First-principles data

Crystal & Space group & Method & Bulk modulus B0 [GPa] & experimental value \\
\hline
IrNb & Pnma, #62 & PBEsol & 269 & IrNb (CuAu type, P4/mmm): bulk modulus 301 GPa \\
ZrTa₄CrB₆ & P2/m, #10 & PBEsol & 244 & - \\
InAgZr & P6̄2m, #189 & PBEsol & 112 & - \\
ReRb₃H₆ & Fm3̄m, #225 & PBEsol & 24 & - \\